With HSE06, we obtain for the N$_\text{C}$–F$_\text{C}$ center in 4H-carborundum in P6$_{3}$mc a binding energy (energy released on pairing) for (F$_\text{C}$–N$_\text{C}$)$^{2+}$ formed from F$_\text{C}^{+}$ + N$_\text{C}^{+}$ of -0.26 eV, a binding energy (energy released on pairing) for (F$_\text{C}$–N$_\text{C}$)$^{0}$ formed from F$_\text{C}^{-}$ + N$_\text{C}^{+}$ of 1.22 eV and a binding energy (energy released on pairing) for (F$_\text{C}$–N$_\text{C}$)$^{-}$ formed from F$_\text{C}^{-}$ + N$_\text{C}^{+}$ + e⁻ of 1.34 eV.
With r2SCAN+rVV10 with HSE06 band edges, we obtain for the point defect S$_\text{i}$ in ordered Hf$_{0.75}$Zr$_{0.25}$S$_{2}$ in R-3m (in the growth environment that most promotes this defect) (remark: further charges may be stable) a ΔH$_{f}$ (E$_{F}$ = E$_{VBM}$ + E$_{g}$/2) of 1.45 eV.
Calculations on the (10-10) surface of Ba4SrGa5Sn in P-6m2 (ending in 2 Ba over 2 Ga) with r2SCAN yield a vacuum work function of 2.39 eV.
With r2SCAN, we obtain for a (110)-oriented surface of antiperovskite Co$_{3}$CuN (top layer 2 Co, then CoCuN) a vacuum work function of 4.30 eV.
With r2SCAN with HSE06 band edges, we obtain for the point defect O$_\text{As}$ in boron subarsenide (B$_{6}$As) in R-3m a number of unpaired spins in charge state +1 of 0.00, a number of unpaired spins in charge state 0 of 1 and a number of unpaired spins in charge state -1 of 0.00.
With r2SCAN+rVV10, we obtain for tungsten telluride (WTe$_{2}$) in Pmn2$_{1}$ an E$_{exf}$ of 20.8 meV Å⁻², an energy of exfoliation of 76 meV atom⁻¹, a monolayer density of states at the Fermi level of 0.13 per eV per atom, a monolayer band overlap of 0.06 eV and a monolayer work function of 4.63 eV.
Calculations on the (10-11) surface of GeVO2 in R-3m (ending in Ge over O) with r2SCAN yield a vacuum work function of 4.05 eV.
With r2SCAN with HSE06 band edges, we obtain for the point defect Li$_\text{Ca}$ in calcium metagermanate (CaGeO$_{3}$) in P-1 (site multiplicity 2, Wyckoff letter i, coordinates 0.28, 0.89, 0.87) a number of unpaired spins in charge state +1 of 0.00, a number of unpaired spins in charge state 0 of 1 and a number of unpaired spins in charge state -1 of 0.00.
With r2SCAN+rVV10 with HSE06 band edges, we obtain for Mg on Sc's site in BaCuScTe2Se in Cmcm an E(-/0) - E$_{VBM}$ of 0.01 eV and an E$_{CBM}$ - E(-/0) of 1.00 eV.
Calculations on a (001)-oriented surface of Mg$_{3}$Pd$_{4}$Ga in I4/mmm (top layer a half-occupied layer of Mg, then 2 Pd) with r2SCAN yield a surface formation energy of 1.48 J/m².
Calculations on the (010) surface of Ca2YIrO6 in P21/c (ending in O over O and Ca) with r2SCAN yield a half the trace of the surface stress tensor (tensile positive) of 0.2 N/m.
Calculations on the Vac$_\text{O}$–As$_\text{Si}$ center in alpha-quartz silicon dioxide with PBE0 (remark: at or just beyond a band edge in HSE06) yield an E(2-/-) - E$_{VBM}$ of 8.17 eV and an E$_{CBM}$ - E(2-/-) of 0.38 eV.
With r2SCAN with HSE06 band edges, we obtain for the point defect Si$_\text{As}$ in BaAs$_{2}$O$_{6}$ in C2/c (atomic position 4e: 0, 0.53, 0.25) (remark: further charges may be stable) an E(-/0) - E$_{VBM}$ of 1.47 eV and an E$_{CBM}$ - E(-/0) of 3.53 eV.
Calculations on the point defect Si$_\text{i}$ in BaSi$_{7}$P$_{10}$ in P1 with HSE06 (remark: further charges may be stable) yield an E(+/2+) - E$_{VBM}$ of 1.27 eV, an E$_{CBM}$ - E(+/2+) of 0.11 eV, an E(0/+) - E$_{VBM}$ of 1.35 eV and an E$_{CBM}$ - E(0/+) of 0.03 eV.
With r2SCAN, we obtain for a (20-1)-oriented surface of Sr$_{2}$Cu(AsO$_{4}$)$_{2}$ in C2/m (top layer Sr, then O, from the bulk band edges) an ionization potential (IP) of 5.14 eV.
With HSE06, we obtain for the Sr$_\text{Hf}$–N$_\text{O}$ center in m-hafnium dioxide (remark: the host may rearrange around N_O–Sr_Hf(+4); N_O–Sr_Hf(+4) may not be converged; the host may rearrange around Sr_Hf(0)) a binding energy (energy released on pairing) for (N$_\text{O}$–Sr$_\text{Hf}$)$^{4+}$ formed from N$_\text{O}^{4+}$ + Sr$_\text{Hf}^{0}$ of 1.89 eV.
Calculations on a disordered solid solution of GaInSb (11.1% Ga) in F-43m with r2SCAN+rVV10 yield an average first-neighbour Ga–Sb interatomic distance of 2.68 Å and an average first-neighbour In–Sb interatomic distance of 2.82 Å.
With r2SCAN, we obtain for the (101) surface of HfCoGe in Pnma (ending in Ge over 2 Hf) a sphere-integrated magnetisation of the outermost cobalt atoms of 0.65 Bohr magnetons.
With r2SCAN with HSE06 band edges, we obtain for the point defect N$_\text{O}$ in Al$_{2}$MoO$_{6}$ in P4$_{2}$/mnm (Wyckoff 8j, (x, y, z) = (0.3, 0.3, 0.33), defect E$_{f}$ minimized over growth conditions) a ΔH$_{f}$ (E$_{F}$ = E$_{VBM}$ + E$_{g}$/2) of 3.63 eV.
Calculations on the point defect Fe$_\text{Ga}$ in ordered Ga$_{0.25}$Al$_{0.75}$N in Cm with r2SCAN with HSE06 band edges yield an E(+/2+) - E$_{VBM}$ of 0.31 eV, an E$_{CBM}$ - E(+/2+) of 4.58 eV, an E(0/+) - E$_{VBM}$ of 0.93 eV, an E$_{CBM}$ - E(0/+) of 3.96 eV, an E(-/0) - E$_{VBM}$ of 3.63 eV and an E$_{CBM}$ - E(-/0) of 1.26 eV.
Calculations on the point defect Mg$_\text{In}$ in CuAu-ordered In$_{0.5}$Al$_{0.5}$As with r2SCAN+rVV10 with HSE06 band edges yield an E(-/0) - E$_{VBM}$ of 0.04 eV and an E$_{CBM}$ - E(-/0) of 1.49 eV.
With HSE06, we obtain for a disordered solid solution of Mg$_{0.35}$Zn$_{0.65}$WO$_{4}$ in P2/c a calculated energy band gap of 4.55 eV.
With r2SCAN, we obtain for a (100)-oriented surface of Sr$_{21}$In$_{8}$Pb$_{7}$ in Fm-3m (top layer Pb, then 4 In) a vacuum work function of 3.69 eV.
Calculations on C on N's site in Sr5Mo2N7 in P-1 (site 2i at 0.03 0.55 0.82) with HSE06 yield an E(0/+) - E$_{VBM}$ of 0.20 eV, an E$_{CBM}$ - E(0/+) of 1.88 eV, an E(-/0) - E$_{VBM}$ of 1.02 eV and an E$_{CBM}$ - E(-/0) of 1.07 eV.
With r2SCAN, we obtain for a (310)-oriented surface of Sr$_{2}$Cu(PO$_{4}$)$_{2}$ in C2/m (top layer 2 O, then O) an energy of the lowest unoccupied surface state below the CBM of 0.71 eV and a half the trace of the surface stress tensor (tensile positive) of 1.3 N/m.
Calculations on a (10-1)-oriented surface of Ba$_{2}$YAlO$_{5}$ in P2$_{1}$/c (top layer a half-occupied layer of Ba, then Ba, O, O, YO$_{2}$, Al$_{2}$O$_{2}$, YO$_{2}$, O, O, Ba and 2 Ba, from the bulk band edges) with r2SCAN yield an ionization potential (IP) of 3.36 eV.
With r2SCAN, we obtain for a (101)-oriented surface of ThSiSe in I4/mmm (top layer a half-occupied layer of Si, then Se) a surface formation energy of 1.13 J/m².
With r2SCAN+rVV10, we obtain for the (10-11) surface of NaZr2AsTe2 in R-3m (ending in Te over Zr and As) a vacuum work function of 5.02 eV.
Calculations on a (01-12)-oriented surface of Sr$_{5}$Al$_{9}$ in R-3m (top layer Al, then Sr) with r2SCAN yield a surface formation energy of 0.88 J/m².
With r2SCAN+U, we obtain for the point defect Va$_\text{Mn}^{0}$ in BiMnVO$_{5}$ in P-1 (Mn-rich growth conditions) a net magnetic moment change Δμ of 5 Bohr magnetons.
Calculations on the point defect Vac$_\text{Sr}$ in Sr$_{2}$CaBN$_{3}$ in P4/mmm (in the growth environment that most promotes this defect) with r2SCAN with HSE06 band edges (remark: further charges may be stable) yield a ΔE$_{f}$(q = -1) with the Fermi energy at the VBM of 3.54 eV and a ΔE$_{f}$(q = -2) with the Fermi energy at the VBM of 3.78 eV.
Calculations on a disordered solid solution of Cd$_{0.5}$Sr$_{0.5}$CN$_{2}$ in R-3m with r2SCAN yield an atomic volume of 15.0 Å³/atom.